compound & symmetry & method & result \\
\hline
cubic WBa$_{3}$O$_{6}$ & Fm-3m, cubic & DD-r²SCANH & theoretical direct band gap 4.919 eV \\
SnPbGe2 & Cm & SevenNet-0 (machine-learned potential) & cell volume per atom 32 A^3/atom \\